Simulation summary

C₅H₅CdIN₆O (space group #14) by r²SCAN+rVV10 => electrons per atom (filled shells, N 2p) 3.3, band centre from the valence band top (filled shells, N 2p) -4.22 eV, electrons per atom (filled shells, H 1s) 0.5, band centre from the valence band top (filled shells, H 1s) -6.42 eV, electrons per atom (filled shells, I 5p) 5.6, band centre from the valence band top (filled shells, I 5p) -0.29 eV
K₃Cu₂HP₄O₁₄ (space group #2) by r²SCAN+U => electrons per atom (filled shells, P 3p) 1.1, band centre from the valence band top (filled shells, P 3p) -5.20 eV, electrons per atom (filled shells, O 2p) 5.1, band centre from the valence band top (filled shells, O 2p) -2.84 eV
V3OF5 (space group C2/m) by r²SCAN+U => electrons per atom (filled shells, V 3d) 3.3, band centre from the valence band top (filled shells, V 3d) -1.57 eV, electrons per atom (filled shells, O 2p) 5.0, band centre from the valence band top (filled shells, O 2p) -4.08 eV, electrons per atom (filled shells, F 2p) 5.7, band centre from the valence band top (filled shells, F 2p) -7.05 eV
RbBaFe₂Br₈ (space group #2) by r²SCAN+U+rVV10 => electrons per atom (filled shells, Rb 4p) 6.0, band centre from the Fermi level (filled shells, Rb 4p) -10.47 eV, electrons per atom (filled shells, Ba 5p) 6.0, band centre from the Fermi level (filled shells, Ba 5p) -12.81 eV, electrons per atom (filled shells, Fe 3d) 6.1, band centre from the Fermi level (filled shells, Fe 3d) -5.32 eV
Ca₃PaPu₂N₆ (space group #12) by r2SCAN => electrons per atom (filled shells, Pa 6d) 2.0, band centre from the Fermi level (filled shells, Pa 6d) -3.60 eV, electrons per atom (filled shells, Pa 5f) 1.5, band centre from the Fermi level (filled shells, Pa 5f) -2.45 eV, electrons per atom (filled shells, Pu 6d) 1.6, band centre from the Fermi level (filled shells, Pu 6d) -3.31 eV
HfMoC₂ (space group #160) by r2SCAN => electrons per atom (filled shells, Hf 5d) 2.8, electrons per atom (filled shells, Mo 4d) 4.9, band centre from the Fermi level (filled shells, Mo 4d) -4.11 eV, electrons per atom (filled shells, C 2p) 3.3, band centre from the Fermi level (filled shells, C 2p) -4.28 eV
Rb₂HAsO₄·6H₂O (space group #9) by r2SCAN => electrons per atom (filled shells, As 4p) 1.2, band centre from the valence band top (filled shells, As 4p) -3.92 eV, electrons per atom (filled shells, O 2p) 5.0, band centre from the valence band top (filled shells, O 2p) -2.50 eV
La₃YCo₂ (space group #12) by r2SCAN => electrons per atom (filled shells, La 5d) 2.3, band centre from the Fermi level (filled shells, La 5d) -1.59 eV, electrons per atom (filled shells, La 4f) 0.2, band centre from the Fermi level (filled shells, La 4f) -1.38 eV, electrons per atom (filled shells, Y 4d) 1.9, band centre from the Fermi level (filled shells, Y 4d) -1.49 eV
CaZnSbF (space group P4/nmm) by r2SCAN => electrons per atom (filled shells, Zn 3d) 10, band centre from the valence band top (filled shells, Zn 3d) -7.79 eV, electrons per atom (filled shells, Sb 5s) 1.8, band centre from the valence band top (filled shells, Sb 5s) -9.51 eV, electrons per atom (filled shells, Sb 5p) 4.7, band centre from the valence band top (filled shells, Sb 5p) -2.71 eV
AgBiNiF₆ (space group #163) by r²SCAN+U => electrons per atom (filled shells, Ni 3d) 8.1, band centre from the valence band top (filled shells, Ni 3d) -2.82 eV, electrons per atom (filled shells, F 2p) 5.7, band centre from the valence band top (filled shells, F 2p) -4.09 eV
SbN2Te2 (space group C2/m) by r²SCAN+rVV10 => electrons per atom (filled shells, Te 5s) 1.9, band centre from the Fermi level (filled shells, Te 5s) -10.67 eV, electrons per atom (filled shells, Te 5p) 4.2, band centre from the Fermi level (filled shells, Te 5p) -2.07 eV
RuPdZnSn (space group #47) by r2SCAN => electrons per atom (filled shells, Sn 5s) 1.3, band centre from the Fermi level (filled shells, Sn 5s) -9.03 eV, electrons per atom (filled shells, Sn 5p) 2.8, band centre from the Fermi level (filled shells, Sn 5p) -4.71 eV
Ho3NTe3 (space group P21/c) by r²SCAN+rVV10 => electrons per atom (filled shells, Ho 5d) 1.8, band centre from the valence band top (filled shells, Ho 5d) -2.90 eV, electrons per atom (filled shells, N 2p) 4.1, band centre from the valence band top (filled shells, N 2p) -2.77 eV, electrons per atom (filled shells, Te 5s) 1.7, band centre from the valence band top (filled shells, Te 5s) -10.70 eV
Cu3FeO6 (space group Cmmm) by r²SCAN+U => electrons per atom (filled shells, Cu 3d) 9.0, band centre from the valence band top (filled shells, Cu 3d) -4.63 eV, electrons per atom (filled shells, Fe 3d) 5.6, band centre from the valence band top (filled shells, Fe 3d) -6.07 eV, electrons per atom (filled shells, O 2p) 5.0, band centre from the valence band top (filled shells, O 2p) -3.15 eV
Ni₅RhZn₆ (space group #65) by r2SCAN => electrons per atom (filled shells, Ni 3d) 9.1, band centre from the Fermi level (filled shells, Ni 3d) -1.81 eV, electrons per atom (filled shells, Rh 4d) 8.8, band centre from the Fermi level (filled shells, Rh 4d) -2.65 eV, electrons per atom (filled shells, Zn 3d) 10, band centre from the Fermi level (filled shells, Zn 3d) -7.41 eV
InSnS₂Br (space group #11) by r²SCAN+rVV10 => electrons per atom (filled shells, S 3p) 4.6, band centre from the valence band top (filled shells, S 3p) -2.44 eV, electrons per atom (filled shells, Br 4p) 5.4, band centre from the valence band top (filled shells, Br 4p) -2.22 eV
C₁₆H₁₅NO₂ (space group #1) by r²SCAN+rVV10 => electrons per atom (filled shells, C 2p) 2.8, band centre from the valence band top (filled shells, C 2p) -4.45 eV, electrons per atom (filled shells, H 1s) 0.7, band centre from the valence band top (filled shells, H 1s) -5.33 eV, electrons per atom (filled shells, O 2p) 4.6, band centre from the valence band top (filled shells, O 2p) -3.32 eV
Ni2CoSe2 (space group Ibam) by r2SCAN => electrons per atom (filled shells, Ni 3d) 8.9, band centre from the Fermi level (filled shells, Ni 3d) -1.91 eV, electrons per atom (filled shells, Co 3d) 7.9, band centre from the Fermi level (filled shells, Co 3d) -2.14 eV, electrons per atom (filled shells, Se 4p) 4.5, band centre from the Fermi level (filled shells, Se 4p) -5.51 eV
K₂PI₅ (space group #107) by r²SCAN+rVV10 => electrons per atom (filled shells, K 3p) 6.0, band centre from the valence band top (filled shells, K 3p) -13.40 eV, electrons per atom (filled shells, P 3p) 2.8, electrons per atom (filled shells, I 5p) 5.3, band centre from the valence band top (filled shells, I 5p) -1.59 eV
ordered Hf₀.₅Zr₀.₅Pd₂Al (space group #187) by r2SCAN => electrons per atom (filled shells, Al 3p) 2.3, band centre from the Fermi level (filled shells, Al 3p) -2.97 eV
Bi₃FeMo₂O₁₂ (space group #15) by r²SCAN+U => electrons per atom (filled shells, Mo 4d) 3.4, band centre from the valence band top (filled shells, Mo 4d) -4.37 eV, electrons per atom (filled shells, O 2p) 4.9, band centre from the valence band top (filled shells, O 2p) -2.66 eV
Sc₈OSe₄S₃ (space group #166) by r2SCAN => electrons per atom (filled shells, Sc 3d) 1.8, band centre from the Fermi level (filled shells, Sc 3d) -3.07 eV, electrons per atom (filled shells, O 2p) 5.0, band centre from the Fermi level (filled shells, O 2p) -6.33 eV, electrons per atom (filled shells, Se 4p) 4.8, band centre from the Fermi level (filled shells, Se 4p) -4.75 eV
Ti₂Ru₄Ga₃ (space group #164) by r2SCAN => electrons per atom (filled shells, Ga 4p) 2.2, band centre from the Fermi level (filled shells, Ga 4p) -3.85 eV
Ba4NiFe3O12 (space group R-3m) by r²SCAN+U => electrons per atom (filled shells, Ba 5p) 5.9, band centre from the Fermi level (filled shells, Ba 5p) -11.01 eV, electrons per atom (filled shells, Ni 3d) 8.0, band centre from the Fermi level (filled shells, Ni 3d) -4.47 eV, electrons per atom (filled shells, Fe 3d) 5.6, band centre from the Fermi level (filled shells, Fe 3d) -6.22 eV